Al2 Ir3 Mn1 in P4/mmm by PBEsol (remark: not the ground state) => net magnetic moment 0.70 μB/atom
Na2 Sb2 Se3 Te1 in P1 by HSE06 => calculated smallest direct gap 1.194 eV
Nb1 W7 in P4/mmm, ε_[110] = +2.4%, uniaxial by PBEsol => density of states within about 0.2 eV of the Fermi level 0.380 states/eV per atom, energy relative to the unstrained cell 11.56 meV/atom, uniaxial stress, positive in tension 9.539 GPa
Ge2 Hf2 O10 Ti1 in R3m, lattice parameters set to Hf<sub>2</sub>Zr<sub>2</sub>TiO<sub>10</sub> values by PBEsol => calculated band gap 1.28 eV
Ti2PdS6 in P-1 by HSE06+D3 => lattice constant a 3.230 Å, lattice constant b 5.961 Å, lattice constant c 9.650 Å, density 3.783 g/cm³, mean distance to the nearest neighbour 2.280 Å
Ti<sub>2</sub>AlC MAX phase, +1.5% isotropic strain within the (10-10) plane by r²SCAN => volume 14.2 Å³/atom
rutile titanium dioxide in P4<sub>2</sub>/mnm by HSE03 => calculated band gap 3.08 eV; vs observed: band gap = 3.0 eV (rutile)
S3 Se3 V1 Zr2 in R3 by r2SCAN+D3(BJ) => net magnetic moment 0.12 μB/atom
AlB2-type niobium diboride by WC => volume 9.1 Å³/atom
Al1 Br6 Ga1 in Fm-3m by mTASK => density of states within about 0.2 eV of the Fermi level 0.287 states/eV per atom
As2 In3 P1 in I-4m2 by SevenNet-0+D3(BJ) (machine-learned potential) => volume 27.3 Å³/atom
YAgO2 in R-3m by RPA@r2SCAN => formation energy -2.50 eV/atom
Co4 Fe1 Ga3 in Pmmm by PBEsol => volume 11.5 Å³/atom
C<sub>12</sub>H<sub>14</sub>N<sub>4</sub>O<sub>6</sub>Zn in P-1 by DD-r2SCANH => calculated band gap 5.99 eV
Ti3Ni4Ge4 in Immm, +1% biaxial strain in the (001) plane, other dimensions held by PBEsol => density of states within about 0.4 eV of the Fermi level 0.616 states/eV per atom, energy relative to the unstrained cell 2.557 meV/atom, mean in-plane stress, positive in tension 3.842 GPa
h-BN in P63/mmc, -1.5% biaxial strain in the (0001) plane by rev-vdW-DF2 => mean electron effective mass 0.52 m_e
Pb4 S7 Sn3 in Imm2 by LDA => volume 23.9 Å³/atom
Cr1 Hf1 N4 Ti2 in R3m, under 8 GPa pressure by PBEsol => net magnetic moment 0.25 μB/atom
Ga1 In3 O16 P4 in C2 by PET-OMat-S (machine-learned potential) => shear modulus (Hill average) 45.78 GPa, Young's modulus (Hill average) 125.8 GPa, Poisson's ratio (Hill average) 0.374, longitudinal speed of sound in a polycrystal 6.389 km/s, transverse speed of sound in a polycrystal 2.863 km/s, elastic Debye temperature 448.7 K
Cr1 Mo1 N4 V2 in P3m1, P3m1 configuration, 4% heteroatomic pairs by SevenNet-l3i5 (machine-learned potential) => elastic constant C44 97.48 GPa, highest zone-centre vibration of the computed cell 743.8 cm⁻¹, energy relative to the P3m1 order with 9% unlike pairs -20.79 meV/atom, Poisson's ratio (Hill average) 0.310, longitudinal speed of sound in a polycrystal 8.162 km/s, transverse speed of sound in a polycrystal 4.286 km/s
Fe2 O6 Pb1 Zr1 in R32 by SevenNet-0 (machine-learned potential) (remark: without LO-TO splitting) => highest zone-center phonon frequency 665 cm-1
Ga1 Mg3 Y4 in P4/mmm, +4.5% isotropic strain within the (001) plane by r²SCAN => volume 27.3 Å³/atom
Ag2 Li1 Rb1 Se2 in C2/m by r2SCAN+D3(BJ)-ATM (remark: doubtful) => mean electron effective mass 0.41 m_e
Hf1 Pb1 Pd1 in F-43m by r²SCAN => hole mass (harmonic mean over directions) 0.384 m_e, shear modulus (Hill average) 53.53 GPa, Young's modulus (Hill average) 140.4 GPa, elastic constant C11 181.5 GPa, elastic constant C12 95.11 GPa
KCaPO4 in P21/c by HSE06 => calculated smallest direct gap 6.008 eV
MnFe2MgN in P4/mmm by r²SCAN (remark: doubtful: it relaxed to a cell whose proportions differ from the given one's by over 8%) => lowest optical phonon at the zone centre (negative if imaginary) 137.7 cm⁻¹
C2MgN2Se2 in P21/c, at 3 GPa by HSE12s => calculated band gap 3.86 eV
Ag2 Ce1 N2 in P-3m1 by HSE06 (remark: doubtful) => calculated smallest direct gap 0.898 eV
F4 Ge1 Ni1 in C2/c by PBEsol => lowest optical phonon at the zone centre (negative if imaginary) -118.8 cm⁻¹
Mg7 Zn1 in P-6m2 by r²SCAN (remark: doubtful) => density of states within about 0.2 eV of the Fermi level 0.285 states/eV per atom
Li2TiN2 in P-3m1 by HSE06 => calculated band gap 1.91 eV
Ga3 S1 Se2 in P3m1, under 3 GPa pressure by PET-OMat-S+D3(BJ) (machine-learned potential) => elastic constant C44 20.79 GPa, Poisson's ratio (Hill average) 0.263